Task: estimate the HSE result for the point defect Cr_{i} in rhombohedral yttrium oxyfluoride [R-3m].
Answer: closest chromium–oxygen distance, charge state -2 2.19 Å